{"compound": "amorphous InGaZnO4 with a low mass density of 4.75 g cm⁻³", "system": "O atom (bonded to 1 In, 1 Ga and 1 Zn; 3.09 Å from the defect) at interstitial H (charge -1; as a hydroxyl; nearest metals Zn at 2.4 Å, In at 2.7 Å, Ga at 3.0 Å, Zn at 3.4 Å and Zn at 4.0 Å)", "method": "r²SCAN", "remark": "not checked against measurements; a learned potential made the glass; metals trap two of the electrons, and in HSE06 such forms are almost never as stable as charge +1; includes a lasting rearrangement of the glass; without the cell's charged background, about 0.2 eV higher per unit of positive charge; with the core hole its sign may differ", "O 1s binding energy shift in the initial-state approximation, relative to the O mean in the pristine film [eV]": 0.14, "initial-state O 1s core-level binding energy shift relative to the same atom in the defect-free structure [eV]": -0.12}